Calculated properties

- pristine Cu(111) surface, reaction O2 → O* + O* (dissociative adsorption), 0.88 nm² cell: transition-state theory on r²SCAN+rVV10 (remark: this method missed its lab check on barriers) log10 of the rate constant of crossing the barrier in s⁻¹ (from the adsorbed state, 100 °C) 11.8
- Ga_Si near the SiO$_{2}$/Al$_{0.25}$Ga$_{0.75}$N polar-face interfaces, 2.3 Å into the amorphous SiO2 from interface 1, the metal face, (0001), of Al0.25Ga0.75N against SiO2, at a site bonded to 4 O, Fermi level at the VBM of Al0.25Ga0.75N, against α-Ga and Si: HISS (remark: one site in one model; a hybrid's energy for a metal is a doubtful reference; not checked against measurements) formation energy (charge -1) 6.43 eV
- 2H-MoTe2 (P63/mmc) with Sb on 1% of the Te sites (2.6×10²⁰ cm⁻³), bulk layered crystal, periodic array of neutral dopants, at the undoped r2SCAN+rVV10 lattice, no spin-orbit coupling: r²SCAN on r²SCAN+rVV10 geometries (remark: not checked against measurements; the sampled k-points may miss some valleys) Fermi level below the valence band edge 0.070 eV, Fermi level below the conduction band edge 0.924 eV
- diamond cubic Si (space group Fd-3m), Au on Si's site next to interstitial Li, net spin 2 μB at charge 0 and 1 μB at charge -1: hybrid DFT (HSE06) (remark: the spin is unsure; such energies were too low in their lab check) vertical emission energy if radiative (electron capture at charge 0) 0.30 eV, vertical photoionization energy (electron release from charge -1) 0.52 eV, vertical emission energy if radiative (hole capture at charge -1) 0.62 eV, vertical photoionization energy (hole release from charge 0) 0.84 eV
- glassy Ga$_{2}$O$_{3}$, O atom (bonded to 3 Ga at 1.84 to 2.04 Å) (the lower in coupling of 2 such), defect-free, quenched sample 7: HSE06 on r²SCAN geometries (remark: such values missed their lab check; a learned potential made the glass) quadrupole coupling C_Q of ¹⁷O 4.82 MHz
- second transition state in the aqueous cleavage of the Ge-O bond of Ge(OH)3-OH by HF with H3O⁺, 3 further explicit waters, etchant at 1 mol/L, its parts already together, associative path; at this point: Ge-O breaks: ωB97M-V/SMD//B3LYP-D4 Ge-O Wiberg bond order (bond to the leaving group) 0.09, intrinsic atomic orbital charge on the central Ge 1.83 e, intrinsic atomic orbital charge on the leaving O -0.77 e
- tetragonal (P42/nmc) ZrO2 with Ba on 6.25% of the cation sites and Nb on 12.5% of the cation sites, stress-free, one quasi-random Zr26Nb4Ba2O64 cell: DFT (LDA) (remark: not checked against measurements; the tetragonal cell is distorted, and is tetragonal only on average; the cell is held, and may deform if free) mean optical permittivity 5.56
- Ga$_{7}$AlAs$_{8}$ (space group F$\bar{4}$3m), Ag$_{\mathrm{Al}}$ defect, an ordered alloy, with the pure elements as reservoirs: r²SCAN with HSE06 band edges (remark: not checked against measurements) formation energy with Fermi level in mid gap 2.55 eV, most stable charge with Fermi level in mid gap -1 e
- interstitial O near the interface of amorphous HfO2 on amorphous In2O3, 2.5 Å into the amorphous HfO2 from interface 1, bonded to 2 Hf + 1 O at charge +2, bonded to 3 Hf at charge -2, Fermi level at the VBM of amorphous In2O3, against O2 molecules: hybrid DFT (HSE06) (remark: one site in one model; its depth differs with its charge; not checked against measurements) formation energy (charge +2) -1.31 eV
- non-crystalline In–Ga–Zn oxide with [In]:[Ga]:[Zn] = 1:4:1, In atom (bonded to 5 O; to 4 O without the defect; 2.67 Å from the defect) at interstitial H (charge -1; as a hydroxyl; nearest metals Ga at 2.5 Å, In at 2.7 Å, In at 2.8 Å, In at 3.2 Å and Ga at 3.2 Å): DFT (r2SCAN) (remark: not checked against measurements; a learned potential made the glass; metals trap two of the electrons, and in HSE06 such forms are almost never as stable as charge +1; without the cell's charged background, about 0.2 eV higher per unit of positive charge; with the core hole its sign may differ) initial-state In 1s binding-energy shift (relative to its element's mean in the defect-free film) 0.46 eV, initial-state In 1s binding-energy shift (relative to the same atom without the defect) -0.21 eV
- gaseous NEt, name: ethylnitrene: G0W0@ωB97X-D3(BJ)//ωB97X-D3(BJ) (remark: not checked against measurements) binding energy of occupied level 7 (counted from the highest, with levels of like energy grouped) 14.9 eV, binding energy of occupied level 8 (counted from the highest, with levels of like energy grouped) 15.7 eV, binding energy of occupied level 9 (counted from the highest, with levels of like energy grouped) 16.2 eV, binding energy of occupied level 10 (counted from the highest, with levels of like energy grouped) 16.8 eV, binding energy of occupied level 11 (counted from the highest, with levels of like energy grouped) 19.1 eV, binding energy of occupied level 12 (counted from the highest, with levels of like energy grouped) 20.2 eV
- CH3 adsorbed on Si-terminated IrSi(011) (axes b < a < c) precovered with 8.9 Cl per nm², 1.57 nm² cell: rev-vdW-DF2 (remark: this method missed its lab check on clean surfaces) adsorption energy (negative if bound) -1.96 eV, change in adsorption energy from the clean surface (positive if weaker) 0.74 eV
- zinc-blende GaAs (space group F-43m), Te on As's site next to a vacancy of Ga, net spin 1 μB at charge -1 and 0 μB at charge -2: HISS (remark: the carrier changes its orbital on the way; such barriers missed their lab check, and real ones can be far lower) Marcus capture barrier (electron capture at charge -1) 0.42 eV, Marcus capture barrier (hole capture at charge -2) 0.13 eV
- m-hafnium oxide, Ba$_{\mathrm{Hf}}$–C$_{\mathrm{O}}$ center, charge +1, spin 1/2, on the O site with 3 Hf at a mean 2.08 Å, about C1 symmetry, nucleus: Ba with 8 O at 2.37 to 3.33 Å, part of the defect, 3.08 Å from the atom with the most spin: r²SCAN on HSE06 geometries (remark: this charge is never the stable one; the isotropic part lacks core polarization) isotropic ¹³⁷Ba hyperfine coupling a 10.5 MHz, axial ¹³⁷Ba hyperfine coupling b (A∥ = a + 2b) 6.20 MHz
- ZrO$_{2}$ (zirconia) (space group P2$_{1}$/c), baddeleyite structure, axes a < b < c, β = 99°, in shear on (110) along [001], other stresses relaxed: HSE06 on r²SCAN geometries (remark: the same calculation in r2SCAN missed its lab check) ideal shear strength (estimated at r2SCAN's peak strain) 9.41 GPa
- cluster of 2 Re atoms on α-cristobalite SiO$_{2}$(101) terminated by 2.4 OSi(CH3)3 and 2.4 OH groups per square nanometer, lowest form found, unreacted with the surface: rev-vdW-DF2 (remark: the same calculation in r2SCAN+rVV10 missed its lab check; may include a change of the surface itself; an atom lies within the surface; rests on an intact structure that is metastable against reacting with the surface) energy per atom relative to the bulk metal 5.46 eV, binding energy per atom against free atoms (positive if bound) 2.62 eV